Al3Hf in I4/mmm, Al vacancy, D022 structure | r2SCAN + transition-state theory with r2SCAN vibrations (remark: this method missed its lab check on diffusion in compounds) | log10 of the defect diffusion coefficient along the c axis in cm²/s at 300 °C -12.1
PdSi in Pnma, #62, Si interstitial | PBEsol + transition-state theory with r2SCAN vibrations (remark: the same calculation in r2SCAN missed its lab check on diffusion in compounds; its lowest form is Si on Pd's site plus Pd interstitial) | log₁₀ of the defect's own diffusivity parallel to b (cm²/s, not multiplied by defect concentration) at 300 °C -8.1
La adatom on LaSi2(112) (ThSi2-type, Si-terminated), ideal cut, lowest-energy termination | PBEsol + transition-state theory with r2SCAN vibrations (remark: the same calculation in r2SCAN missed its lab check on pure metals' adatoms; this ideal face wouldn't be stable in equilibrium) | lg D_defect (D in cm²/s, 300 °C, ⊥ [-110]) -11.5 | log10 surface mass diffusivity δD [cm³/s], stoichiometric crystal, across [-110], 100 °C -65.5 | log10 surface mass diffusivity δD [cm³/s], stoichiometric crystal, across [-110], 300 °C -45.5 | log10 surface mass diffusivity δD [cm³/s], stoichiometric crystal, across [-110], 400 °C -39.9
IrSi in Pnma, #62, Si interstitial | PBEsol + transition-state theory with r2SCAN vibrations (remark: the same calculation in r2SCAN missed its lab check on diffusion in compounds; the perfect crystal would probably distort at 0 K; the crystal distorts easily, so it may depend on the cell) | log10 of the defect diffusion coefficient along the c axis in cm²/s at 300 °C -6.7
Lu vacancy on Al/Lu-terminated C15 Al2Lu(110), ideal cut, lowest-energy termination | r2SCAN + transition-state theory with r2SCAN vibrations (remark: this method missed its lab check on pure metals' adatoms; a lower electronic state may exist; this ideal face wouldn't be stable in equilibrium) | decimal logarithm of the defect diffusivity in cm²/s for surface migration along [-110] at 300 °C -10.8 | log10 of the surface-layer thickness–diffusivity product for mass transport (δD, cm^3 s^-1), 100 °C, along [-110], at exact stoichiometry -28.4 | log10 of the surface-layer thickness–diffusivity product for mass transport (δD, cm^3 s^-1), 300 °C, along [-110], at exact stoichiometry -21.9 | log10 of the surface-layer thickness–diffusivity product for mass transport (δD, cm^3 s^-1), 400 °C, along [-110], at exact stoichiometry -20.0
ScSi in Cmcm, #63, Sc interstitial | PBEsol + transition-state theory with r2SCAN vibrations (remark: the same calculation in r2SCAN missed its lab check on diffusion in compounds) | log10 Dd ∥ a (defect diffusivity in cm²/s, T = 300 °C) -8.9
the Rh adatom on Al/Rh-terminated CsCl-type RhAl(110), ideal cut | r2SCAN + transition-state theory with r2SCAN vibrations (remark: this method missed its lab check on pure metals' adatoms; uses lower magnetic states in which it wasn't relaxed) | lg D_defect (D in cm²/s, 300 °C, ⊥ [001]) -9.4 | log10 surface mass diffusivity δD [cm³/s], stoichiometric crystal, across [001], 100 °C -48.1 | log10 surface mass diffusivity δD [cm³/s], stoichiometric crystal, across [001], 300 °C -34.5 | log10 surface mass diffusivity δD [cm³/s], stoichiometric crystal, across [001], 400 °C -30.7
CoSi in P213, #198, cobalt-on-silicon-site plus silicon monovacancy pair | r2SCAN + transition-state theory with r2SCAN vibrations (remark: this method missed its lab check on diffusion in compounds; uses lower magnetic states in which it wasn't relaxed) | log10 of the defect diffusion coefficient in cm²/s at 300 °C -12.5
Ni adatom on Al-terminated D513 Ni2Al3(0001), ideal cut, lowest-energy termination | RPBE + transition-state theory with r2SCAN vibrations (remark: the same calculation in r2SCAN missed its lab check on pure metals' adatoms; this ideal face wouldn't be stable in equilibrium) | log10 of the defect diffusivity in cm²/s at 300 °C -13.9 | log₁₀ δD (surface mass transport, cm³/s, 100 °C, stoichiometric) -35.8 | log₁₀ δD (surface mass transport, cm³/s, 300 °C, stoichiometric) -26.7 | log₁₀ δD (surface mass transport, cm³/s, 400 °C, stoichiometric) -24.1
extra Si atom adsorbed on the terminating Si layer of MnP-type NiSi(101), top atoms shifted to the lowest form found in the cut's own cell | r2SCAN + transition-state theory with r2SCAN vibrations (remark: this method missed its lab check on pure metals' adatoms; a lower path may exist; this form of the face wouldn't be stable in equilibrium) | lg D_defect (D in cm²/s, 300 °C, ⊥ [010]) -8.9
the Rh vacancy on Rh/Si-terminated MnP-type RhSi(010), ideal cut | RPBE + transition-state theory with r2SCAN vibrations (remark: the same calculation in r2SCAN missed its lab check on pure metals' adatoms; a lower path may exist) | lg D_defect (D in cm²/s, 300 °C, ⊥ [100]) -22.0 | log10 surface mass diffusivity δD [cm³/s], stoichiometric crystal, across [100], 100 °C -50.3 | log10 surface mass diffusivity δD [cm³/s], stoichiometric crystal, across [100], 300 °C -35.4 | log10 surface mass diffusivity δD [cm³/s], stoichiometric crystal, across [100], 400 °C -31.3
the Lu vacancy on Lu/Si-terminated CrB-type LuSi(001), ideal cut | PBEsol + transition-state theory with r2SCAN vibrations (remark: the same calculation in r2SCAN missed its lab check on pure metals' adatoms; this ideal face wouldn't be stable in equilibrium) | decimal logarithm of the defect diffusivity in cm²/s for surface migration along [100] at 300 °C -16.7 | log10 of the surface-layer thickness–diffusivity product for mass transport (δD, cm^3 s^-1), 100 °C, along [100], at exact stoichiometry -46.8 | log10 of the surface-layer thickness–diffusivity product for mass transport (δD, cm^3 s^-1), 300 °C, along [100], at exact stoichiometry -33.9 | log10 of the surface-layer thickness–diffusivity product for mass transport (δD, cm^3 s^-1), 400 °C, along [100], at exact stoichiometry -30.3
CaSi in Cmcm, #63, Si interstitial | RPBE + transition-state theory with r2SCAN vibrations (remark: the same calculation in r2SCAN missed its lab check on diffusion in compounds; a lower path may exist) | log10 of the defect diffusion coefficient along the c axis in cm²/s at 300 °C -4.6
Al6Re in Cmcm, Al vacancy | r2SCAN + transition-state theory with r2SCAN vibrations (remark: this method missed its lab check on diffusion in compounds) | log10 of the defect diffusion coefficient along the c axis in cm²/s at 300 °C -6.2
Si vacancy in the terminating Si layer of C49 ZrSi2(130), ideal cut, lowest-energy termination | PBEsol + transition-state theory with r2SCAN vibrations (remark: the same calculation in r2SCAN missed its lab check on pure metals' adatoms; a lower path may exist; this ideal face wouldn't be stable in equilibrium) | lg D_defect (D in cm²/s, 300 °C, ⊥ [001]) -18.2
Re2Al in I4/mmm, #139, Re interstitial | RPBE + transition-state theory with r2SCAN vibrations (remark: the same calculation in r2SCAN missed its lab check on diffusion in compounds; a lower path may exist) | log10 of the defect diffusion coefficient along the c axis in cm²/s at 300 °C -7.8
NbSi2 in P6222, #180, paired Nb and Si vacancies | PBEsol + transition-state theory with r2SCAN vibrations (remark: the same calculation in r2SCAN missed its lab check on diffusion in compounds; a lower path may exist) | log10 of the defect diffusion coefficient along the c axis in cm²/s at 300 °C -22.3
the Si adatom on Si/Ti-terminated C54 TiSi2(100), ideal cut, with a the shortest axis and c the longest | PBEsol + transition-state theory with r2SCAN vibrations (remark: the same calculation in r2SCAN missed its lab check on pure metals' adatoms; a lower path may exist; this ideal face wouldn't be stable in equilibrium; the path runs obliquely to this direction) | lg D_defect (D in cm²/s, 300 °C, ⊥ [0-11]) -12.3
ruthenium monovacancy on the mixed aluminum–ruthenium termination of Os2Al3-type Ru2Al3(112), ideal cut, lowest-energy termination | r2SCAN + transition-state theory with r2SCAN vibrations (remark: this method missed its lab check on pure metals' adatoms; uses lower magnetic states in which it wasn't relaxed; this ideal face wouldn't be stable in equilibrium) | decimal logarithm of the defect diffusivity in cm²/s for surface migration along [-110] at 300 °C -21.3
the Al vacancy on fcc Al(110), ideal cut | RPBE + transition-state theory with r2SCAN vibrations (remark: the same calculation in r2SCAN missed its lab check on pure metals' adatoms; this ideal face wouldn't be stable in equilibrium) | lg D_defect (D in cm²/s, 300 °C, ⊥ [-110]) -5.8
extra Al atom adsorbed on the terminating Al layer of CsCl-type NiAl(111), ideal cut, lowest-energy termination | r2SCAN + transition-state theory with r2SCAN vibrations (remark: this method missed its lab check on pure metals' adatoms; this ideal face wouldn't be stable in equilibrium) | log10 of the defect diffusivity in cm²/s at 300 °C -8.7 | log₁₀ δD (surface mass transport, cm³/s, 100 °C, stoichiometric) -25.5 | log₁₀ δD (surface mass transport, cm³/s, 300 °C, stoichiometric) -19.7 | log₁₀ δD (surface mass transport, cm³/s, 400 °C, stoichiometric) -18.2
Al5Mo in R-3c, #167, Al interstitial | RPBE + transition-state theory with r2SCAN vibrations (remark: the same calculation in r2SCAN missed its lab check on diffusion in compounds; a lower path may exist) | log10 of the defect diffusion coefficient along the c axis in cm²/s at 300 °C -4.8
PtAl in P213, #198, Al interstitial | PBEsol + transition-state theory with r2SCAN vibrations (remark: the same calculation in r2SCAN missed its lab check on diffusion in compounds; its lowest form is Al on Pt's site plus Pt interstitial) | log10 of the defect diffusion coefficient in cm²/s at 300 °C -6.5
Ni adatom on Ni/Si-terminated δ-Ni2Si(001), ideal cut, lowest-energy termination | PBEsol + transition-state theory with r2SCAN vibrations (remark: the same calculation in r2SCAN missed its lab check on pure metals' adatoms; this ideal face wouldn't be stable in equilibrium) | decimal logarithm of the defect diffusivity in cm²/s for surface migration along [010] at 300 °C -8.1